First-principles data

formula  system  functional  remark  nearest Ir neighbor distance of the Ti solute [Å]  Q_Bader(Ti solute) [e]  atomic magnetic moment of the Ti solute, Hirshfeld partitioning [μB]  V_Vor(Ti solute) [Å³]
Ti at the coincidence interface between Ir(111) and Ti-terminated TiN(111)  lowest-energy site, one solute atom per 1.02 nm², 16:13 surface unit cell match, twist angle 13.9°, TiN strain 0.8% and 0.8%  r²SCAN  an idealized interface, with no sites tried inside the TiN  2.69  1.61  0.00  14.2